Calculated properties

BiSb7O12 (P1) by PBEsol => heat of formation -1.36 eV/atom
TiSiGe (Fdd2) by vdW-DF2 (remark: doubtful: it includes the strain energy of another functional's geometry) => heat of formation -0.05 eV/atom
Sr3AlO (Pm-3m) by LDA => heat of formation -1.45 eV/atom
MgCuSiO4 (Imma) by SOGGA (remark: doubtful: it includes the strain energy of another functional's geometry) => heat of formation -2.05 eV/atom
SnSSe (C2/c) by r2SCAN+D3(BJ) => heat of formation -0.52 eV/atom
CuAg3Pb2Te6 (P1) by PET-MAD-S 1.6 (machine-learned potential) => heat of formation -0.12 eV/atom
PtPd2Ag6 (C2/m) by PBEsol => heat of formation -0.02 eV/atom
Ba2CaUO6 (P21/c) by r2SCAN+D3(BJ) => heat of formation -3.43 eV/atom [experiment: Ba2CaUO6 (perovskite type): formation enthalpy = -3295.8 kJ/mol, or -3.4159 eV/atom (298.15 K, solution calorimetry)]
CaPtAl (Pbcm) by rev-vdW-DF2 (remark: doubtful: it includes the strain energy of another functional's geometry) => heat of formation -0.95 eV/atom
ordered NbTe1.75S0.25 (P3m1) by rev-vdW-DF2 => heat of formation -0.51 eV/atom
Ca3Ga2P4 (C2/c) by SCAN+rVV10 (remark: doubtful: it includes the strain energy of another functional's geometry) => heat of formation -1.01 eV/atom
Ba2HgP2 (Cmc21) by TPSS (remark: doubtful: it includes the strain energy of another functional's geometry) => heat of formation -0.90 eV/atom
CuPdBiSe3 (P2_12_12_1) by r2SCAN+D3(BJ)-ATM => heat of formation -0.37 eV/atom
CaMgTi2O6 (Pmn2_1) by r2SCAN => heat of formation -3.33 eV/atom
Ba2WO5 (Pnma) by BEEF-vdW (remark: doubtful: it includes the strain energy of another functional's geometry) => heat of formation -2.78 eV/atom
Ta4W3Mo4 (C2/m) by SG4 (remark: doubtful: it includes the strain energy of another functional's geometry) => heat of formation -0.09 eV/atom